LAK on r2SCAN geometries run on amorphous InGaZnO4 (cooled at 270 K/ps), In atom (neighbours O at 2.11, 2.16, 2.21 and 2.23 Å; nearest metal Zn at 2.86 Å; 3.44 Å from the defect) with the most spin in its sphere at an O vacancy holding one H (charge 0; as H on metal; the missing O was bonded to 1 In and 2 Ga; nearest metals Ga at 1.7 Å, Ga at 1.7 Å, Zn at 2.9 Å, In at 3.4 Å and Zn at 3.5 Å) (remark: a learned potential made the glass; this form is never the stable one in HSE06) finished: site-projected s spin magnetisation (PAW sphere) = 0.129 electrons, atomic p spin population (PAW sphere) = 0.078 electrons, d-orbital spin population in the atom's PAW sphere = 0.006 electrons